Simulation summary

tetragonal Ni4PtCoMn4 (P4/m) (ε_biax = +2% in the (001) plane) was studied in CHGNet 0.3.0 (machine-learned potential) (remark: not the ground state), where its volume equals 12 Å³/atom.

orthorhombic TlMg2SbN4 (Pmn2_1) was studied in GW (G0W0@PBEsol), where its calculated smallest direct gap equals 1.394 eV.

HfZrGe2O8 (P-42m) was studied in DFT (PBEsol), where its calculated band gap equals 1.1 eV.

Within PBEsol+D3(BJ), tetragonal Br (I4/m) (remark: doubtful: this method may have relaxed the cell to another structure than the given one) is found to have a calculated smallest direct gap of 0.946 eV.

orthorhombic Ti2LaKO6 (Amm2) was studied in SCAN, where its energy of formation equals -3.4 eV/atom.

trigonal Al2CrTi3C2 (P3m1) was studied in BEEF-vdW (remark: doubtful: the average over energy may be far from the value at the Fermi level itself, and can even change the other way), where its density of states within about 0.2 eV of the Fermi level equals 0.461 states/eV per atom.

Fe9O10 (P-1) was studied in hybrid DFT (HSE06) (remark: not the ground state), where its largest spin moment on one atom equals 4.001 μB.

In3GaAs3P (P4/mmm) (-2.4% biaxial strain in the (001) plane) was studied in PBEsol+D3(BJ), where its density of states within about 0.2 eV of the Fermi level equals 0.525 states/eV per atom.

Within DFT (r2SCAN), tetragonal Ga2TiCd (P4/mmm) is found to have a volume of 17 Å³/atom.

triclinic C16H22O8 (P-1) was studied in r2SCAN+D3(BJ), where its energy of formation equals -0.4 eV/atom.

orthorhombic MoTiHf2N2 (Amm2) was studied in DFT (PBEsol) (remark: without LO-TO splitting), where its top optical phonon equals 625 cm-1.

Within DFT (PBEsol), orthorhombic TiSiO4 (Pmmm) (ε_biax = -3% in the (001) plane, all other strains zero) (remark: without LO-TO splitting) is found to have a top optical phonon of 958 cm-1.

GeSnC (I41md) was studied in hybrid DFT (HSE06), where its volume equals 18 Å³/atom.

orthorhombic GaAgSe2 (Ama2) was studied in DFT (r2SCAN), where its energy of formation equals -0.5 eV/atom. Measurements on GaAgSe2 (I-42d) find a formation enthalpy of -239.4 kJ/mol (298 K, EMF).

Within LAK, monoclinic C4HClN2S2 (P2_1/c) (at 0.5 GPa) is found to have a calculated smallest direct gap of 1.768 eV.

Ge2Zn2S3Te (Cm) (on the lattice of Ge2Sn2S3Te) was studied in DFT (PBEsol), where its calculated band gap equals 0.7 eV.

Within SCAN0, triclinic AlInCu2S2Se2 (P1) (at 3 GPa) is found to have a calculated band gap of 2.8 eV.

Within PET-OMAD-S+D3(BJ) (machine-learned potential), C6H16Al2Cl4N2 (P-1) (at 1 GPa) is found to have a volume of 10 Å³/atom.

Within hybrid DFT (HSE06), EuAgTeF (P4/nmm) (+3% uniaxial strain along [110], other dimensions held) is found to have a largest spin moment on one atom of 6.726 μB.

tetragonal Pd4Ca2As3Sb (P-4m2) (at the lattice parameters of Ba2Pd4As3Sb) was studied in N12, where its density of states within about 0.2 eV of the Fermi level equals 0.515 states/eV per atom.

Within HSEsol, monoclinic SrCF (C2/m) (ε_biax = -1.5% in the (001) plane) is found to have a calculated smallest direct gap of 5.154 eV.

FeCoPt (P63/mmc) (at 3 GPa) was studied in PBEsol+SOC, where its density of states within about 0.2 eV of the Fermi level equals 0.548 states/eV per atom, its largest spin moment on one atom equals 2.748 μB and its largest orbital moment on one atom, in size equals 0.093 μB.

orthorhombic ordered SiAs0.5P0.5 (Amm2) was studied in DFT (r2SCAN), where its volume equals 17 Å³/atom.

Within PET-OMat-S (machine-learned potential), monoclinic BiSnIn (Cm) is found to have an energy of formation of 0.1 eV/atom.

monoclinic Zn2Pb2STe3 (C2/m) was studied in MACE-MPA-0 (machine-learned potential), where its lowest optical phonon at the zone centre (negative if imaginary) equals -63.26 cm⁻¹.

Within DD-r2SCANH, tetragonal CuAg3S2 (I4_1/a) (ε_biax = +0.8% in the (001) plane) is found to have an onset of strong absorption (10 per μm) of 2.615 eV, a reflectance at 589 nm of 28.91 %, a refractive index at 589 nm of 3.320, a refractive index at 193 nm of 1.953 and an extinction coefficient at 193 nm of 1.724.

Within DFT (r2SCAN), TiPdAu (I4mm) (-3% uniaxial strain along [110]) is found to have a lattice constant a of 3.307 Å, a lattice constant c of 8.666 Å, a density of 12.31 g/cm³, a mean distance to the nearest neighbour of 2.673 Å, a shortest distance from Pd to its first shell of neighbours of 2.648 Å and a longest distance from Pd to its first shell of neighbours of 3.025 Å.

Within PBEsol+D3, rhombohedral AlIn6Sb7 (R3m) (uniaxial [0001] strain of +2%) is found to have an energy relative to the unstrained cell of 3.071 meV/atom and a uniaxial stress, positive in tension of 1.470 GPa.

rhombohedral CdS (R3m) (at 6 GPa) was studied in DFT (PBEsol), where its mean electron mass equals 0.13 m_e. Measurements on CdS (P63mc) at ambient pressure find an electron mass of 0.21 m_e (average weighted mass).

Within MACE-MPA-0+D3(BJ) (machine-learned potential), NaHg2GaS4 (I-42m) (+0.75% biaxial strain in the (001) plane) is found to have a volume of 24 Å³/atom.

Within r2SCAN+D3(BJ), hexagonal ReTa3S8 (P-6m2) (ε_biax = +4.5% in the (0001) plane, all other strains zero) is found to have a density of states within about 0.4 eV of the Fermi level of 0.597 states/eV per atom, an energy relative to the unstrained cell of 63.23 meV/atom and a mean in-plane stress, positive in tension of 11.01 GPa.

Within HISS, trigonal Al2Fe9Si (P-3m1) (remark: doubtful: the run may have ended in a false, metastable or unconverged electronic or spin state) is found to have a net moment of 2.0 μB/atom.